1. KInOSe (space group Pmm2), -2.4% uniaxial strain along [100]: MACE-MPA-0 (machine-learned potential) cell volume per atom 26 Å³/atom
2. Cd2 Co1 Mg1 O4 (space group P3m1): r2SCAN (remark: not the ground state) enthalpy of formation -1.5 eV atom⁻¹
3. Ag1 O1 (space group P4<sub>2</sub>/mmc), (001) biaxial strain, ε = -1.6%: LDA electronic DOS in a window of about ±0.2 eV centered on the Fermi energy 0.465 states/eV per atom, mean Fermi speed 3.445 10⁵ m/s
4. cubic perovskite PbSnO<sub>3</sub>: PBE Hill-averaged shear modulus G<sub>H</sub> 81.28 GPa, isotropic Young's modulus in the Voigt–Reuss–Hill (VRH) scheme 206.2 GPa, C<sub>11</sub> 264.6 GPa, C<sub>12</sub> 90.49 GPa, C<sub>44</sub> 77.65 GPa
5. Rb2GeF6 (space group P-3m1): PBE electron effective mass 0.65 m_0
6. Ge1 S2 Sn1, 2D sheet, uniaxial strain of +1.5% in the sheet plane, transverse to the shortest primitive vector: LDA electron affinity χ 4.2 eV
7. Al1 Ga1 In2 N4 (space group Cm), +1.5% [100] uniaxial strain: GLLB-SC electron effective mass 0.13 m_0
8. Ba1 Cr1 In1 O4 (space group P-6): PBE+U enthalpy of formation -2.3 eV atom⁻¹
9. zinc blende NbN: rSCAN (remark: doubtful: it includes the strain energy of another functional's geometry) ΔE relative to I41md 447.1 meV atom⁻¹
10. Al3 O6 V1 (space group R3): r2SCAN total magnetic moment per atom 0.2 μ_B/atom
11. TlReS4 (space group I41/amd), at 3 GPa: revTPSS electron effective mass 0.58 m_0
12. rock salt ScN (space group Fm-3m), (001) biaxial strain, ε = +1%: PBE strain energy E<sub>s</sub> 2.817 meV atom⁻¹, mean in-plane stress (negative in compression) 4.045 GPa